DFT results

At the HISS+SOC level, GaAl3AsSb3 in P3m1 shows an average volume per atom of 27.4 Å3/atom.
According to PET-OMat-S (machine-learned potential), Cu2SiTe3 in Imm2 has an average volume per atom of 26.6 Å3/atom.
At the r²SCAN level, IGZO in R3m (+2% biaxial strain in the (0001) plane) shows an average volume per atom of 12.0 Å3/atom.
At the r2SCAN+SOC level, Rh2PtAl in P4/mmm shows an average volume per atom of 14.0 Å3/atom.
At the GGA-PBEsol level, Hf3ZrV2N6 in P-6m2 shows an average volume per atom of 10.5 Å3/atom.
At the PET-OMat-S (machine-learned potential) level, HfFe5 in F-43m shows an average volume per atom of 12.9 Å3/atom.
According to LDA, PdCu7 in Fm-3m has an average volume per atom of 11.4 Å3/atom.
According to rVV10, Sn3SeS5 in P3m1 (-0.75% biaxial strain in the (0001) plane) has an average volume per atom of 24.0 Å3/atom.
At the r2SCAN+D3(BJ) level, Nb4ZrS9Te in P3m1 shows an average volume per atom of 20.7 Å3/atom.
According to GGA-PBEsol, B3N2As in I-4m2 has an average volume per atom of 8.1 Å3/atom.
According to Stillinger-Weber (force field), Cd3Zn2Se3STe in Cm (-1% uniaxial strain along [010]) has an average volume per atom of 26.0 Å3/atom.
According to GGA-PBEsol, CoCuAl5 in Cm has an average volume per atom of 14.0 Å3/atom.
At the HSE level, Cr2Mn in Cmcm (+1.6% biaxial strain in the (010) plane) shows an average volume per atom of 11.1 Å3/atom.
According to TM, Nb4AlC2P in P-6m2 has an average volume per atom of 14.0 Å3/atom.
According to LDA, Hg4ZnS4Se in R3m has an average volume per atom of 23.7 Å3/atom.
At the GGA-PBEsol level, Fe4Pt4AlGa in P2/m shows an average volume per atom of 13.4 Å3/atom.